Calculated properties

CaTlRb$_2$Cl$_5$ (space group No. 123) by r2SCAN+rVV10 => effective mass of holes in the a–b plane 1.1 m0, m$_h$* along c 1.6 m0
Gd$_5$As$_2$O$_{10}$Br (space group No. 12) by r2SCAN meta-GGA => hole eff. mass (17° from a) 4.5 m0, valence-band hole effective mass at an angle of 17° to the reciprocal axis c* 8.1 m0, hole effective mass along b 13 m0
AlScN$_2$ (space group No. 26) by r2SCAN meta-GGA => m$_h$* along c 0.81 m0, hole effective mass along b 1.5 m0, hole effective mass along the a axis 3.1 m0
Ba$_3$In$_2$P$_4$O$_{16}$ (space group No. 14) by r2SCAN meta-GGA => hole effective mass along b 6.7 m0, hole effective mass m$_h$* at 4° to the [10$\bar{1}$] axis 12 m0, hole effective mass along [101] 17 m0
C$_{17}$H$_{10}$N$_4$O$_5$ (space group No. 15) by r2SCAN+rVV10 => hole effective mass m$_h$* at 14° to the [101] axis 7.4 m0, hole effective mass along b 19 m0, hole effective mass m$_h$* at 10° to the [10$\bar{1}$] axis 21 m0
SnCaCl$_6$ (space group No. 12) by r2SCAN+rVV10 => hole effective mass m$_h$* at 17° to the [10$\bar{1}$] axis 2.7 m0, hole effective mass m$_h$* at 16° to the [101] axis 6.2 m0, hole effective mass along b 11 m0
CuPt-ordered Ga2AsP (space group R3m) by r2SCAN meta-GGA => effective mass of holes in the a–b plane 0.27 m0, m$_h$* along c 0.86 m0
Ba2SiS4 (space group Pnma) by r2SCAN+rVV10 => m$_h$* along c 1.2 m0, hole effective mass along b 1.3 m0, hole effective mass along the a axis 1.8 m0
In$_3$SCl$_7$ (space group No. 156) by r2SCAN+rVV10 => effective mass of holes in the a–b plane 35 m0, m$_h$* along c 2.5 m0
OsLi$_2$O$_4$ (space group No. 2) by r2SCAN meta-GGA => effective mass of holes at 25° to the ac-plane normal 5.6 m0, hole effective mass m$_h$* at 14° to the [11$\bar{1}$] axis 13 m0, hole effective mass m$_h$* at 18° to the [111] axis 46 m0
Pa$_2$Rb$_2$S$_5$ (space group No. 64) by r2SCAN+rVV10 => m$_h$* along c 3.1 m0, hole effective mass along b 3.1 m0
C7H8S (space group P21/c) by r2SCAN+rVV10 => valence-band hole effective mass at an angle of 9° to the reciprocal axis c* 2.1 m0, hole eff. mass (9° from a) 3.4 m0
Li2FeV(PO4)2(OH)2 (space group P-1) by r2SCAN+U => hole effective mass m$_h$* at 4° from [001] 3.6 m0, effective mass of holes at 14° to the bc-plane normal 5.7 m0
NaEuTiNbO6F (space group Imma) by r2SCAN meta-GGA => hole effective mass along the a axis 1.6 m0, m$_h$* along c 2.2 m0, hole effective mass along b 3.2 m0
K2NiP2O6 (space group R-3m) by r2SCAN+U => effective mass of holes in the a–b plane 9.3 m0, m$_h$* along c 0.96 m0
AuNiF$_6$ (space group No. 148) by r2SCAN+U => effective mass of holes in the a–b plane 5.8 m0, m$_h$* along c 3.8 m0
SrSe$_2$F$_{10}$ (space group No. 15) by r2SCAN+rVV10 => valence-band hole effective mass at an angle of 22° to the reciprocal axis c* 1.2 m0, hole effective mass m$_h$* at 2° to the [10$\bar{1}$] axis 20 m0, hole effective mass along b 23 m0
PtCaO$_3$ (space group No. 148) by r2SCAN meta-GGA => effective mass of holes in the a–b plane 3.5 m0, m$_h$* along c 7.3 m0
CaSb$_2$F$_{12}$ (space group No. 2) by r2SCAN+rVV10 => hole effective mass m$_h$* at 3° to the [11$\bar{1}$] axis 32 m0, effective mass of holes at 21° to the bc-plane normal 43 m0
W$_2$PrNaO$_8$ (space group No. 12) by r2SCAN meta-GGA => effective mass of holes at 11° to the bc-plane normal 3.8 m0, hole effective mass along b 5.8 m0, hole effective mass m$_h$* at 11° from [001] 44 m0
CaCl$_2$·6H$_2$O (space group No. 150) by r2SCAN+rVV10 => effective mass of holes in the a–b plane 26 m0, m$_h$* along c 0.86 m0
Ag$_2$VO$_6$As (space group No. 2) by r2SCAN meta-GGA => hole effective mass m$_h$* at 17° to the [01$\bar{1}$] axis 3.6 m0, hole effective mass m$_h$* at 16° to the [101] axis 4.3 m0, hole effective mass m$_h$* at 7° to the [1$\bar{1}$$\bar{1}$] axis 14 m0
FeIn2TiO6 (space group P1) by r2SCAN+U => effective mass of holes at 21° to the ac-plane normal 44 m0
Ca$_8$P$_5$Cl (space group No. 82) by r2SCAN meta-GGA => effective mass of holes in the a–b plane 0.70 m0, m$_h$* along c 1.0 m0